Simulation summary

According to r2SCAN-D4//ωB97X-D3(BJ), gaseous Sc(SH)2⁻ (singlet, anion of: bis(sulfanyl)scandium) has an E(triplet) − E(singlet) of 0.16 eV.

According to rev-vdW-DF2//r2SCAN+rVV10, the reaction O-H* + Si3H8 → O-SiH(SiH3)2* + H2 on amorphous Al2O3 with 7.2 OH per nm² (1.11 nm² cell) (remark: not checked against measurements; one patch of a glass that a learned potential made; other bonds change too; the slab has a lower form) has a reaction energy to the adsorbed products, relative to the separated reactants of -0.70 eV, a reaction energy between isolated reactants and isolated products of -0.61 eV and a product desorption energy of 0.09 eV.

At the ωB97X-D3(BJ) level, the TS of the Ga(C2H4)(C2H5)2 + H2 abstraction channel in the gas-phase reaction of H atoms with Ga(C2H5)3 (reaction path with spin multiplicity 2) shows a length of the C-H bond being cleaved of 1.28 Å, a Mayer bond order of the scissile carbon–hydrogen bond of 0.59, a H–H distance of the bond being formed of 1.06 Å and a H-H Mayer bond order (forming bond) of 0.35.

According to r2SCAN+rVV10, a zero-bias MIM junction of FE Hf0.5Zr0.5O2(111) (Pca2_1) with Ru(0001) on both sides (6 cation planes thick, ordered alloy, hcp Ru strained to fit the film, abrupt single-domain model, polarization counted from cubic fluorite, polarized from bottom to top, with one O vacancy just above cation plane 1 from the bottom (by its place in the cubic fluorite), on a site that is threefold in the bulk, one per 45 Å², neutral cell, planes counted from the interface that the polarization points away from) (remark: not checked against measurements) has an avg. cation Bader charge, cation plane no. 1 of 2.48 e, an avg. cation Bader charge, cation plane no. 2 of 2.67 e, an avg. cation Bader charge, cation plane no. 3 of 2.67 e, an avg. cation Bader charge, cation plane no. 4 of 2.67 e, an avg. cation Bader charge, cation plane no. 5 of 2.67 e and an avg. cation Bader charge, cation plane no. 6 of 2.51 e.

At the r2SCAN + transition-state theory with a kT/h prefactor level, host O atom near the interface of a-HfO2 on a-InGaZn4O7 (2.9 Å into the amorphous InGaZn4O7 from interface 2, total charge +1, reaction: O-H → H on another O, sought towards the channel's middle) (remark: one path at one site in one model; the reactants have a lower arrangement; not checked against measurements) shows a log10(k_forward [s⁻¹]), ZPE included, at 125 °C of 10.5 and a log10(k_forward [s⁻¹]), ZPE included, at 400 °C of 11.7.

According to ωB97M-V/SMD//B3LYP-D4 with no outer waters, [Ru(C6H6NO6)(H2O)2](aq) (octahedral, doublet, ligand bound by 1 amine N and 3 carboxyl O; ligand, in any protonation state: nitrilotriacetate) has a Wiberg bond order, Ru–carboxyl O (minimum) of 0.43, a largest Wiberg bond index between Ru and a carboxyl O of the ligand of 0.52, a Wiberg bond order between ruthenium and the ligand's amine nitrogen of 0.47, a lowest Ru–O(H2O) WBI of 0.25 and a largest Wiberg index between ruthenium and any aqua ligand of 0.29.

According to ωB97M-V//r2SCAN+rVV10, the ligand transfer F* + AlCl(CH3)2 → Cl* + AlF(CH3)2, which hands Cl to a top Hf atom (originally bonded to 5 F and 1 O) on amorphous HfO2 (6.7 F nm⁻²) (1.19 nm^2 surface supercell) (remark: r2SCAN+rVV10 missed its lab check on barriers; a higher saddle may lie on the way; a lower path may exist; one patch of a glass that a learned potential made; the barrier may be largely the molecule's release from another site; the surface is metastable, as it has a lower form) has an intrinsic barrier from the adsorbed state of 0.66 eV, a TS energy relative to separated reactants of -1.25 eV, an ETS − E_products(ads) of 0.64 eV and an overall barrier including desorption (largest rise from any state to a later one) of 1.92 eV.

According to LAK, Ga8Rh3Y3 (space group Immm, #71) (r²SCAN geometry, a < b < c setting) has an areal ballistic conductance for transport normal to the (001) plane of 0.269 ×10¹⁵ S/m², an areal ballistic conductance for transport normal to the (100) plane of 0.390 ×10¹⁵ S/m², an areal ballistic conductance for transport normal to the (010) plane of 0.412 ×10¹⁵ S/m², an areal ballistic conductance for transport normal to the (110) plane of 0.396 ×10¹⁵ S/m², an areal ballistic conductance for transport normal to the (101) plane of 0.387 ×10¹⁵ S/m² and an areal ballistic conductance for transport normal to the (011) plane of 0.373 ×10¹⁵ S/m².

According to transition-state theory on rev-vdW-DF2//r2SCAN+rVV10, the reaction HfCp(NMe2)3 → Hf(C5H5)(NMe2)2* + NMe2* (HfCp(NMe2)3 = (cyclopentadienyl)tris(dimethylamido)hafnium) on amorphous Ta2O5 with 4.7 OH per nm² (1.27 nm² cell, gas at 10 Pa) (remark: this method missed its lab check on sticking probabilities; one patch of a glass that a learned potential made; the product can fall back, so it assumes a further step that takes 1 s; the slab has a lower form; with estimated vibrations) has a base-10 logarithm of the per-site net rate in s⁻¹ at 150 °C, assuming no competing reactions of 0.5, a base-10 logarithm of the per-site net rate in s⁻¹ at 250 °C, assuming no competing reactions of -2.7, a base-10 logarithm of the per-site net rate in s⁻¹ at 350 °C, assuming no competing reactions of -5.1 and a base-10 logarithm of the per-site net rate in s⁻¹ at 450 °C, assuming no competing reactions of -6.9.

According to LAK on r2SCAN geometries, an O atom (bonded to 1 In and 2 Ga; 3.87 Å from the defect) at interstitial H (charge -1; as H on metal; nearest metals Ga at 1.7 Å, Zn at 1.8 Å, Zn at 2.7 Å, Ga at 3.0 Å and Ga at 3.1 Å) in amorphous In-Ga-Zn oxide (In:Ga:Zn = 2:2:1) (remark: such values missed their lab check; a learned potential made the glass; usually not the lowest form at this charge) has a nuclear quadrupole coupling constant C_Q of ¹⁷O of 5.46 MHz.

At the DFT-LDA level, t-phase Hf0.5Zr0.5O2 (space group P42/nmc) (on a (001) polar-phase template at -2% epitaxial strain, in its own energetically favored orientation, one Hf16Zr16O64 quasirandom configuration) (remark: not checked against measurements) shows a min(apc, bpc, cpc) of 4.897 Å, an intermediate pseudocubic lattice parameter of 5.094 Å and a largest of the three pseudocubic cell lengths of 5.125 Å.

At the r2SCAN+rVV10 level, a slab model of the orthorhombic Pca21 ZrO2 (101) surface (free-standing, 8 cation layers) (polar c axis, +1.5% in-plane biaxial strain, unpassivated) (remark: not checked against measurements; it may have no barrier to the lower form; only metastable) shows an average bond length d_avg in cation layer 7 counted from the face on the positive side of the polarization of 2.113 Å and an average bond length d_avg in cation layer 8 counted from the face on the positive side of the polarization of 2.075 Å.

According to PBE0-D3(BJ)//ωB97X-D3(BJ), dissociative ionization of gaseous Ir(C2H4)2 to Ir(C2H4)⁺ + C2H4 + 2e⁻ by electron impact (remark: not checked against measurements) has a thermodynamic energy threshold E_thr at 0 K of 9.84 eV.

At the scalar-relativistic PBE0 level, an isolated system of one neutral antimony atom and one neutral barium atom (lowest electronic state found, head-on collision, vs. center-of-mass energy) (remark: not checked against measurements) shows a r_min at 1 eV of 2.303 Å, a r_min at 3 eV of 2.175 Å, a r_min at 10 eV of 1.937 Å, a r_min at 30 eV of 1.651 Å, a r_min at 100 eV of 1.313 Å and a r_min at 300 eV of 1.020 Å.

At the HISS level, the N_O defect in a-In-Ga-Zn-O with a cation ratio of In:Ga:Zn = 3:2:1 (original O-site coordination: Ga, Zn and In at 1.82, 1.88 and 2.14 Å, respectively) (remark: a learned potential made the glass; not checked against measurements, and a related check on crystals missed; a single hole may be bound too weakly; one site in one model) shows an effective correlation energy U of 0.33 eV.

At the PBEsol ΔSCF on r2SCAN+rVV10 geometries level, a C atom (bonded to 3 H and N; one of 2 alike) of intact adsorbed HNMe2 on a-Si3N4 surface at coverages of 4.3 nm⁻² for NH2 and 4.3 nm⁻² for NH (surface coverage 0.86 nm⁻²) (remark: not checked against measurements; one small patch, and a learned potential made the glass; the surface is metastable, as it has a lower form) shows a core-level C 1s binding-energy shift (relative to C bonded to 3 H and N in gaseous HNMe2) of -1.42 eV.

According to optB86b-vdW on r2SCAN geometries, interstitial Ge in MoSi2 (space group I4/mmm) (remark: not checked against measurements; may not be converged with the cell's size; a lower, disordered structure isn't counted; it pushes an atom of Si off its site) has a heat of solution of Ge from bulk germanium of 5.69 eV.

At the DLPNO-CCSD(T)/CBS//B3LYP-D4 plus ωB97M-V/SMD solvation level, the reaction Si(OH)2(CH3)(OSiH3) + NH2OH → Si(OH)2(CH3)(ONH2) + SiH3(OH) in aqueous solution (in pure water, 1 M undissociated molecules, continuum solvation only) (remark: checked against only a few measurements) shows a ΔG_rxn at 25 °C of 19.3 kJ/mol.

According to HSE, a Sb atom occupying an As lattice site in arsenic selenide (space group C2/m, #12) (Wyckoff position 4i, 3-fold coordinated by Se, average bond length 2.47 Å) has a d_min(Sb–Se), q = 0 of 2.58 Å and an off-centre displacement of the Sb atom at charge 0 of 0.21 Å.

At the HSE06 on r2SCAN geometries level, a Zn atom (bonded to 4 O at 1.92 to 1.97 Å) in amorphous In-Ga-Zn-O (In:Ga:Zn = 1:1:4) (no defects, quench #2) (remark: such values missed their lab check; a learned potential made the glass) shows a ⁶⁷Zn quadrupolar coupling constant C_Q of -15.4 MHz.

At the PBEsol ΔSCF on r2SCAN+rVV10 geometries level, a Ga atom (in a molecule with no bond to the surface; bonded to 3 C) of intact adsorbed GaMe3 on amorphous SiO2 with 4.1 OH groups/nm² (surface coverage 0.69 nm⁻²) (remark: not checked against measurements; one small patch, and a learned potential made the glass; the surface is metastable, as it has a lower form) shows a Ga 2p3/2 binding energy shift relative to Ga bonded to 3 C in gas-phase trimethylgallium of -0.96 eV.

According to r2SCAN with HSE06 band edges, K at an interstitial site in B1 magnesium oxide (growth conditions chosen to minimise the dopant's formation energy, K chemical potential 0 eV referenced to the element) (remark: a lower state may be missing; not checked against measurements) has a formation energy at the VBM for charge state +1 of 6.43 eV and a formation energy with the Fermi level at midgap of 9.70 eV.

At the LAK on r2SCAN geometries level, an O atom (bonded to 3 Ga at 1.88 to 1.92 Å) in amorphous ternary oxide containing indium and gallium in a mole ratio of 1 to 2 (no defects, quench #2) (remark: such values missed their lab check; a learned potential made the glass) shows a nuclear quadrupole coupling constant C_Q of ¹⁷O of 5.81 MHz.

According to rev-vdW-DF2, SiH2F2 adsorbed on Mo(321) (remark: this method missed its lab check on binding energies; some starts fell apart, so it may be short-lived) has an adsorption Gibbs free energy ΔG_ads(T, p) at T = 200 °C and p = 10 Pa, harmonic approximation of -0.85 eV, an adsorption Gibbs free energy ΔG_ads(T, p) at T = 300 °C and p = 10 Pa, harmonic approximation of -0.61 eV and an adsorption Gibbs free energy ΔG_ads(T, p) at T = 400 °C and p = 10 Pa, harmonic approximation of -0.36 eV.